Formula, Symmetry, Case, Method, Remark, Result
4H-SiC, -, "fluorine–magnesium defect pair (F(i)–Mg(Si)), h configuration on the Si sublattice, M(q = -2) = 1 μ_B, M(q = -3) = 0 μ_B", HSE, one charge is never the lowest (negative U); the pair isn't bound at some charges; such values missed their lab check, "relaxation energy in charge state -2, from the equilibrium geometry of charge state -3 0.58 eV; S (q = -2, from the q = -3 geometry) 11; 1D effective phonon energy ħΩ, charge -2, -2/-3 CCD 47 meV; relaxation energy in charge state -3, from the equilibrium geometry of charge state -2 0.73 eV; S (q = -3, from the q = -2 geometry) 12; 1D effective phonon energy ħΩ, charge -3, -2/-3 CCD 58 meV"
HfZrO4, Pc, "N on O's site, on the O site with 2 Hf + 2 Zr neighbours at a mean 2.19 Å, net spin 1 μB at charge 0 and 0 μB at charge -1, in a metastable form at charge 0", HSE, one charge is never the lowest (negative U); such values missed their lab check, "relaxation energy in charge state 0, from the equilibrium geometry of charge state -1 1.13 eV; S (q = 0, from the q = -1 geometry) 33; 1D effective phonon energy ħΩ, charge 0, 0/-1 CCD 28 meV; relaxation energy in charge state -1, from the equilibrium geometry of charge state 0 1.27 eV; S (q = -1, from the q = 0 geometry) 35; 1D effective phonon energy ħΩ, charge -1, 0/-1 CCD 31 meV"
C, Fd-3m, "W on C's site, net spin 0 μB at charge +2 and 1 μB at charge +1", DD-r²SCAN, such values missed their lab check, "relaxation energy in charge state +2, from the equilibrium geometry of charge state +1 0.87 eV; S (q = +2, from the q = +1 geometry) 28; 1D effective phonon energy ħΩ, charge +2, +2/+1 CCD 31 meV; relaxation energy in charge state +1, from the equilibrium geometry of charge state +2 0.91 eV; S (q = +1, from the q = +2 geometry) 40; 1D effective phonon energy ħΩ, charge +1, +2/+1 CCD 23 meV"
monoclinic HfO2, P21/c, "F on O's site next to In on Hf's site, on the O site with 3 Hf neighbours at a mean 2.08 Å, net spin 1 μB at charge -1 and 0 μB at charge -2", HISS, one charge is never the lowest (negative U); it has rearranged away from the named sites; from an extrapolated curve; such values missed their lab check, "relaxation energy in charge state -2, from the equilibrium geometry of charge state -1 1.88 eV"
theta-Al2O3, C2/m, "vacancy of O, on the O site with 3 Al neighbours at a mean 1.83 Å, net spin 0 μB at charge +2 and 1 μB at charge +1", HSE, one charge is never the lowest (negative U); such values missed their lab check, "relaxation energy in charge state +2, from the equilibrium geometry of charge state +1 2.52 eV; relaxation energy in charge state +1, from the equilibrium geometry of charge state +2 2.20 eV"